DFT results

IrSi [Pnma, orthorhombic], free-standing [010] nanowire (d = 1.05 nm), 20 atoms per repeat, as Ir10Si10 | PBEsol on rescaled r2SCAN geometries (remark: functionals differ widely on its moments; its moments gain little, and may vanish with more k-points) | max. site magnetic moment: 0.00 μ_B